strained cells' stresses (r²SCAN) run on Cs3Bi7Se12 (space group Cm) finished: P-wave modulus (AMSET input) = 49 GPa
strained cells' stresses (r²SCAN+rVV10) run on Mg₃ZnS₄ (space group P4̄3m, #215) finished: P-wave modulus (AMSET input) = 96 GPa
strained cells' stresses (r²SCAN) run on Cu₄HfSe₄ (space group I4̄2m, #121) finished: P-wave modulus (AMSET input) = 108 GPa
strained cells' stresses (r²SCAN+rVV10) run on Ta₂S₉ (space group P1̄, #2) finished: P-wave modulus (AMSET input) = 38 GPa
strained cells' stresses (r²SCAN) run on Al₂S₃ (space group R3̄c, #167) finished: P-wave modulus (AMSET input) = 186 GPa
strained cells' stresses (r²SCAN+rVV10) run on Pb2P2S6 (space group P21/c) finished: P-wave modulus (AMSET input) = 61 GPa
strained cells' stresses (r²SCAN) run on Li4Ca3P4 (space group Immm) finished: P-wave modulus (AMSET input) = 115 GPa
strained cells' stresses (r²SCAN+rVV10) run on Sc₂GeTe₄ (space group C2/m, #12), temperature: 300, bands: hse06, carriers: holes, doping: 19 finished: P-wave modulus (AMSET input) = 78 GPa
strained cells' stresses (r²SCAN+U) run on LiNbO3-type ZnTiO3 (space group R3c) finished: P-wave modulus (AMSET input) = 308 GPa
strained cells' stresses (r²SCAN+rVV10) run on stannite-type Cu₂CdSiTe₄ finished: P-wave modulus (AMSET input) = 88 GPa
strained cells' stresses (r²SCAN+rVV10) run on Zn3TeS2 (space group Fdd2) finished: P-wave modulus (AMSET input) = 111 GPa
strained cells' stresses (r²SCAN+rVV10) run on antiperovskite Ca₃SbN finished: P-wave modulus (AMSET input) = 139 GPa